Simulation summary

amorphous ZrO₂ on an amorphous Al₂O₃ substrate, Zr atom (bonded to 5 O at 1.98 to 2.14 Å; 2.2 Å from the defect's centre; 1.0 Å into the amorphous ZrO2 from the interface) at an O vacancy (charge +2; 0.1 Å into the amorphous Al2O3 from the interface) in a stack; r2SCAN ΔSCF on HSE06 geometries (remark: atoms' shifts narrowly missed their lab check; one small model of the interface; includes a wider rearrangement of the stack; atoms move off their sites; the defect has rebonded away from its first site); core-level Zr 3d binding-energy shift (relative to the mean line inside the amorphous ZrO2 without the defect) 0.56 eV